## B1 CsCl
vdW-DF-C09 results
formation enthalpy: -2.40 eV atom⁻¹
measured: CsCl (Pm-3m): formation enthalpy -443.04 kJ/mol (298 K)

## InAlO3 (space group R3c, #161)
PBE+D3 results
remark: doubtful: it includes the strain energy of another functional's geometry
formation enthalpy: -2.28 eV atom⁻¹

## Rb2SnBr3I3 (space group Fmm2, #42)
GGA-PBEsol results
formation enthalpy: -1.21 eV atom⁻¹

## Zn3CdO4 (space group P-43m)
MACE-MPA-0+D3(BJ) (machine-learned potential) results
formation enthalpy: -1.45 eV atom⁻¹

## MgZn2O3 (space group P31m, #157)
GGA-PBEsol results
formation enthalpy: -1.90 eV atom⁻¹

## Ag4Pb2HfSnSe8 (space group C2)
GGA-PBE results
formation enthalpy: -0.42 eV atom⁻¹

## olivine LiMnAsO4
r²SCAN results
remark: not the ground state
formation enthalpy: -1.86 eV atom⁻¹

## BAlN2 (space group Pmn21, #31)
GGA-PBE results
remark: doubtful: it includes the strain energy of another functional's geometry
formation enthalpy: -1.01 eV atom⁻¹

## Ge2SnSiO8 (space group Pmmm, #47)
GGA-PBEsol results
formation enthalpy: -1.95 eV atom⁻¹

## TaNb3S4Se4 (space group P3m1, #156)
r2SCAN+D3(BJ) results
formation enthalpy: -1.11 eV atom⁻¹

## ordered SnSe0.25S1.75 (space group R3m, #160)
PET-OMat-S (machine-learned potential) results
formation enthalpy: -0.38 eV atom⁻¹

## ordered Zr0.25Ti0.75S2 (space group Cmmm, #65)
GGA-PBEsol results
formation enthalpy: -1.28 eV atom⁻¹

## ScNi6C2TeS (space group Pm, #6)
LDA results
formation enthalpy: -0.15 eV atom⁻¹

## ordered InSe0.625S0.375 (space group Cm, #8)
PET-OMAD-S+D3(BJ) (machine-learned potential) results
formation enthalpy: -0.49 eV atom⁻¹

## SnGeSi22 (space group P1, #1)
RPBE results
formation enthalpy: 0.03 eV atom⁻¹

## CsK2GaCl6 (space group Fm-3m)
GGA-PBEsol results
formation enthalpy: -1.61 eV atom⁻¹

## Cr2In (space group I4/mmm, #139)
r²SCAN results
formation enthalpy: 0.44 eV atom⁻¹

## CaCo2O4 (space group Cmcm, #63)
PW91 results
remark: doubtful: it includes the strain energy of another functional's geometry
formation enthalpy: -1.58 eV atom⁻¹

## Ag8O3F (space group P-3m1, #164)
BLYP results
formation enthalpy: -0.33 eV atom⁻¹

## TiVSi4 (space group P2/c)
rev-vdW-DF2 results
remark: doubtful: it includes the strain energy of another functional's geometry
formation enthalpy: -0.47 eV atom⁻¹

## Hg3Sb2S2Cl8 (space group C2/m, #12)
SevenNet-l3i5+D3(BJ) (machine-learned potential) results
formation enthalpy: -0.77 eV atom⁻¹

## Ge3SiC (space group Cm, #8)
PBE+D3(BJ) results
remark: doubtful: it includes the strain energy of another functional's geometry
formation enthalpy: 0.32 eV atom⁻¹

## Pt2Mo-type VNi2 (space group Immm, #71)
r²SCAN results
remark: doubtful: it includes the strain energy of another functional's geometry
formation enthalpy: -0.22 eV atom⁻¹

## Fe3Ni2 (space group I4/mmm, #139)
PET-OMat-S (machine-learned potential) results
formation enthalpy: -0.03 eV atom⁻¹